Calculated properties

Formula; Space group; System; Theory; Remark; Result; measured
Co₇Hf₄Si₆; No. 229; -; DFT (r2SCAN); -; lattice constant a 7.634 Å; -
Ba₃O₉PbTi₂; No. 38; neutral Pb-on-Ba antisite (site 1 of 2), 30-atom cell, μi = μi(pure element); DFT (r2SCAN); -; formation energy E_f 4.42 eV; -
ordered Ba₀.₅Ca₀.₅As; No. 187; Ge-for-As substitution, 1 in every 16 substituted; optB88-vdW; -; "net μ_spin per cell 0.919 μB; max. atomic spin moment ms 0.184 μB"; -
Co₂Ni₅Pd₂; No. 12; (100) surface, thickness t = 5.1 Å; DFT (PBEsol); -; E_vac − EF 4.52 eV; -
MgO₈Si₂Zn₃; No. 44; neutral O vacancy (next to 1 Mg, 1 Si and 2 Zn), 28-atom cell, μi = μi(pure element); DFT (r2SCAN); -; formation energy E_f 5.63 eV; -
Nb₂W; -; thin film exposing the (001) face, t ≈ 10 Å, outermost Nb atoms replaced with Si; DFT-LDA; -; electronic DOS in a window of about ±0.2 eV centered on the Fermi energy 0.638 states/eV per atom; -
hcp tin; No. 194; (112̄0) surface, thickness t = 11.8 Å; PET-MAD-S 1.6 (machine-learned potential); doubtful; E_surf 0.24 J/m2; Sn (I41/amd): mean surface energy = 0.68 J/m² (at the melting point)
O₄Pb₃Pd; No. 139; -; DFT (r2SCAN); -; formation energy -0.89 eV per atom; -
I₉Ni₂Pt; No. 143; -; DFT (r2SCAN); -; "electronic DOS in a window of about ±0.4 eV centered on the Fermi energy 0.671 states/eV per atom; spin polarisation in the vicinity of the Fermi level 1.45 %; max. atomic spin moment ms 1.250 μB"; -
Sc₃Y₄; No. 139; (101) surface, thickness t = 3.4 Å; optPBE-vdW; -; E_vac − EF 3.17 eV; -
AgZnPO₄ (silver zinc phosphate); No. 82; -; HSEsol; -; "calculated minimum direct band gap 4.246 eV; hole eff. mass (directional harmonic avg.) 3.796 m_0"; -
Fe₃Ta₂V; No. 194; -; PET-OMat-S (machine-learned potential); without LO-TO splitting; maximum zone-center phonon frequency (no LO-TO splitting) 345 cm^-1; -